First-principles data

Formula & Space group & Case & observed & Functional & Result \\
\hline
Co$_{3}$Y$_{3}$Si$_{7}$ & Amm2, #38 & - & - & r2SCAN meta-GGA & density 5.16 g/cm³; E$_{compound}$ − E$_{competing}$ phases 10 meV/atom; E$_{coh}$ 5.25 eV atom⁻¹; total DOS at the Fermi energy 0.43 per eV per atom \\
Dy2SeS & R-3m & - & - & r2SCAN meta-GGA & density 8.13 g/cm³; E$_{compound}$ − E$_{competing}$ phases -7 meV/atom; total DOS at the Fermi energy 0.31 per eV per atom \\
PbMg7Zn56O64 & Cm & - & - & r2SCAN meta-GGA & density 5.51 g/cm³; E$_{compound}$ − E$_{competing}$ phases 21 meV/atom; E$_{coh}$ 3.94 eV atom⁻¹ \\
Pd$_{6}$MnMg$_{2}$ & P4$_{2}$/mnm, #136 & - & - & r2SCAN meta-GGA & density 9.04 g/cm³; E$_{compound}$ − E$_{competing}$ phases 20 meV/atom; E$_{coh}$ 3.99 eV atom⁻¹; total DOS at the Fermi energy 0.34 per eV per atom \\
ZnNdI & P-3m1, #164 & - & - & rev-vdW-DF2 & density 6.11 g/cm³; E$_{compound}$ − E$_{competing}$ phases 3 meV/atom; total DOS at the Fermi energy 0.86 per eV per atom \\
SrAl2O4 & P63 & - & - & r2SCAN meta-GGA & density 3.55 g/cm³; E$_{compound}$ − E$_{competing}$ phases 7 meV/atom; E$_{coh}$ 6.22 eV atom⁻¹ \\
orthorhombic NiNdO$_{3}$ & - & - & - & r2SCAN meta-GGA & density 7.56 g/cm³; E$_{compound}$ − E$_{competing}$ phases -68 meV/atom; total DOS at the Fermi energy 0.11 per eV per atom \\
HgCu$_{4}$Gd & F-43m, #216 & - & - & r2SCAN meta-GGA & density 10.99 g/cm³; E$_{compound}$ − E$_{competing}$ phases -15 meV/atom; E$_{coh}$ 3.57 eV atom⁻¹; total DOS at the Fermi energy 0.44 per eV per atom \\
calcite LuBO3 & R-3c & - & LuBO3 (phase not stated): density 6.9 g/cm³ & r2SCAN meta-GGA & density 6.89 g/cm³; E$_{compound}$ − E$_{competing}$ phases 13 meV/atom; E$_{coh}$ 7.13 eV atom⁻¹ \\
PtMg$_{2}$ & I4/mcm, #140 & - & - & r2SCAN meta-GGA & density 7.20 g/cm³; E$_{compound}$ − E$_{competing}$ phases -8 meV/atom; E$_{coh}$ 3.77 eV atom⁻¹; total DOS at the Fermi energy 0.23 per eV per atom \\
Sn$_{3}$PbTe$_{4}$ & Pm-3m, #221 & - & - & r2SCAN+rVV10 & density 6.88 g/cm³; E$_{compound}$ − E$_{competing}$ phases 5 meV/atom; E$_{coh}$ 3.27 eV atom⁻¹ \\
PbNb2O6 & Pnma & - & PbNb2O6 (phase not stated): density 6.6 g/cm³ (298 K) & r2SCAN meta-GGA & density 6.72 g/cm³; E$_{compound}$ − E$_{competing}$ phases 6 meV/atom; E$_{coh}$ 6.24 eV atom⁻¹ \\
Ti$_{2}$BN & Cmcm, #63 & - & - & r2SCAN meta-GGA & density 4.96 g/cm³; E$_{compound}$ − E$_{competing}$ phases 19 meV/atom; E$_{coh}$ 6.52 eV atom⁻¹; total DOS at the Fermi energy 0.34 per eV per atom \\
NiSb$_{2}$O$_{4}$ & P4$_{2}$/mbc, #135 & - & - & r2SCAN+U & density 5.75 g/cm³; E$_{compound}$ − E$_{competing}$ phases -28 meV/atom \\
Mn$_{2}$MoP$_{12}$ & C2/c, #15 & - & - & r2SCAN meta-GGA & density 4.41 g/cm³; E$_{compound}$ − E$_{competing}$ phases 12 meV/atom; E$_{coh}$ 3.87 eV atom⁻¹ \\
Pr2Pd2O7 & Fd-3m & - & - & r2SCAN meta-GGA & density 7.07 g/cm³; E$_{compound}$ − E$_{competing}$ phases -31 meV/atom \\
SnHgAg$_{2}$Se$_{3}$S & Cm, #8 & - & - & r2SCAN+rVV10 & density 6.27 g/cm³; E$_{compound}$ − E$_{competing}$ phases 24 meV/atom; E$_{coh}$ 2.98 eV atom⁻¹ \\
Ti$_{9}$Pb$_{7}$O$_{32}$ & Fmm2, #42 & spin polarisation off & - & HSE06 hybrid DFT & density 6.99 g/cm³ \\
Ti$_{15}$ScO$_{32}$ & P-4m2, #115 & - & - & r2SCANh & density 3.86 g/cm³; E$_{compound}$ − E$_{competing}$ phases 40 meV/atom \\
monoclinic Rb₂MoO₄ & C2/m, monoclinic & - & density 3.877 g/cm³ (I, monoclinic, X-ray powder diffraction) & r2SCAN+rVV10 & density 4.01 g/cm³; E$_{compound}$ − E$_{competing}$ phases -141 meV/atom; E$_{coh}$ 5.02 eV atom⁻¹ \\
PdSi$_{15}$B$_{8}$P$_{8}$ & C2, #5 & - & - & r2SCAN meta-GGA & density 2.93 g/cm³; E$_{compound}$ − E$_{competing}$ phases 121 meV/atom; E$_{coh}$ 4.86 eV atom⁻¹; total DOS at the Fermi energy 0.13 per eV per atom \\
TiCoNi2 & Cmcm & - & - & r2SCAN meta-GGA & density 8.13 g/cm³; E$_{compound}$ − E$_{competing}$ phases 28 meV/atom; E$_{coh}$ 5.03 eV atom⁻¹; total DOS at the Fermi energy 0.46 per eV per atom \\
NbMgN$_{2}$ & P6$_{3}$/mmc, #194 & - & - & r2SCAN meta-GGA & density 5.81 g/cm³; E$_{compound}$ − E$_{competing}$ phases 60 meV/atom; E$_{coh}$ 5.68 eV atom⁻¹; total DOS at the Fermi energy 0.33 per eV per atom \\
Ag$_{2}$SiS$_{3}$ & P2$_{1}$/c, #14 & - & density 4.3988 g/cm³ (monoclinic, calculated from X-ray cell) & r2SCAN meta-GGA & density 4.38 g/cm³; E$_{compound}$ − E$_{competing}$ phases 3 meV/atom; E$_{coh}$ 3.68 eV atom⁻¹ \\